formula; space group; system; theory; remark; change in net spin moment caused by a single vacancy [μB]
Ga2 Ge1 Mg1 N4; No. 121; neutral N vacancy (V_N); r²SCAN; -; 1
In1 Na1 Te2; No. 140; neutral In vacancy (V_In); r²SCAN; -; 1
lead metagermanate; No. 148; neutral Pb vacancy (V_Pb); r²SCAN; -; 0.00
InSe2; C2/m; neutral Se vacancy; r²SCAN+rVV10; -; 0.00
Cr1 Hf4 N5; No. 166; neutral N vacancy (V_N); r²SCAN; -; 1.29
tetraarsenic tetraselenide; No. 14; neutral Se vacancy (V_Se); r²SCAN+rVV10; -; 0.00
delafossite CuRhO₂; No. 166; neutral O vacancy (V_O); r²SCAN; -; 0.00
Pd2 Sr1 Zn2; No. 139; neutral Zn vacancy (V_Zn); r²SCAN; -; 0.00
V₂ZnC MAX phase; -; neutral C vacancy (Vac_C); r²SCAN; -; 0.00
Ga1 Ir2 O6; No. 113; neutral O vacancy (V_O); r²SCAN; -; 0.08
barium iridate; No. 15; neutral O vacancy (V_O); r²SCAN; -; -0.01
Cl4 Mo3 S7; No. 14; neutral Mo vacancy (V_Mo); r²SCAN+rVV10; -; 0.00
N2 Ti2 Zr1; No. 166; neutral N vacancy (V_N); r²SCAN; -; 0.00
Co1 Ni7; No. 225; neutral Ni vacancy (V_Ni); r²SCAN; -; -0.11
Fe1 Ir5; No. 65; neutral Fe vacancy (V_Fe); r²SCAN; -; 3.13
N5 Pr4 U1; No. 87; neutral N vacancy (V_N); r²SCAN+rVV10; 4f moments left out; 0.06
Mn1 Nb1 O6 Sr2; No. 87; neutral Mn vacancy (V_Mn); r²SCAN+U; -; 5
Ga4 Mn3; No. 123; neutral Mn vacancy (V_Mn); r²SCAN; -; 3.35
Co2 Li1 Ni5; No. 42; neutral Ni vacancy (V_Ni); r²SCAN; -; -0.63
Li7Ni5V6O24; P-1; neutral V vacancy; r²SCAN+U; -; -1
N5 Sc4 Zr1; No. 87; neutral N vacancy (V_N); r²SCAN; -; 0.00
Mg2 N3 V1; No. 9; neutral N vacancy (Vac_N); r²SCAN; -; 1
Br5 Na2 Sb1; No. 5; neutral Br vacancy (V_Br); r²SCAN+rVV10; -; 0.00
Ag4 Ge4 Sr3; No. 71; neutral Sr vacancy (V_Sr); r²SCAN; -; 0.00